Simulation summary

Ba2Pd (Pnma); DFT-r2SCAN; magnetization M: 0.00 μB per atom
Y3MoO6 (R-3); Boltzmann equation in r2SCAN+U (remark: without scattering by spins); r2SCAN+U Boltzmann-transport phonon thermal conductivity anisotropy factor (highest/lowest direction) at T = 300 K: 1.18; smallest principal value of the lattice thermal conductivity tensor at 300 K from the Boltzmann transport equation with r²SCAN+U: 13.85 W/m-K; mean phonon thermal conductivity κ_ph at 300 K calculated using r2SCAN with a Hubbard U correction: 15.5 W/m-K
Fe8Ga2Si (C2/m), (112) surface; DFT-r2SCAN; E_vac − E_F: 4.70 eV
Ba2YAs3 (C2/m); DFT-r2SCAN; volume per atom: 32.6 Å³ per atom
Nb3Ni2Si (Fd-3m); linear response in r2SCAN; electron-phonon mass enhancement parameter λ: 0.68
Cd2ZnS3 (Cmc2_1), temperature: 300; DFT-r2SCAN; κ_ph ∥ c (300 K, BTE, r2SCAN): 9.45 W/m-K
pyrochlore yttrium digermanate; AMSET without the carriers' screening of phonons (r2SCAN's bands fitted to HSE06's, with spin-orbit coupling); AMSET electron drift mobility at T = 900 K: 13 cm²/(V s); (S²σ)_max (n-type, T = 900 K, AMSET): 2.5 μW/(cm K²); Seebeck coefficient calculated with AMSET at 900 K and an electron concentration of 10¹⁹ cm⁻³: -280 μV/K; maximum figure of merit zT under electron doping at 900 K using an assumed lattice thermal conductivity: 0.19; second-best-axis μ_n at 900 K computed with AMSET: 13 cm²/(V s); intrinsic electron–polar-phonon scattering rate at 900 K: 363.8 per ps
ZnIn2Te4 (I-4); r2SCAN+rVV10; formation energy from the elements: -0.47 eV atom⁻¹
Ag8Al (P-31m); DFT-r2SCAN; formation energy from the elements: -0.01 eV atom⁻¹
PaV3O6 (R3); DFT-HSE06; optical birefringence at a wavelength of 248 nm based on the HSE06 electronic structure: 0.006; HSE06 refractive index at 248 nm: 2.02
sillenite-type Bi12TiO20; at 0 K, r2SCAN+rVV10; largest clamped electro-optic coefficient: 4.79 pm/V; largest n³r at constant strain: 67.0 pm/V; n³r^S/ε in the optimum orientation (ε ∥ applied field): 1.85 pm/V
Ag2GaAlTe4 (I-4); DFT-r2SCAN; formation energy from the elements: -0.39 eV atom⁻¹